DFT results

FrAlS2 (francium aluminum sulfide) (space group C2/c) / r2SCAN / wavenumber of the lowest-lying optical phonon at the Brillouin zone centre (negative if imaginary) 31.54 cm^-1 / mean electronic dielectric constant ε_∞ 3.319 / directionally averaged long-wavelength refractive index 1.822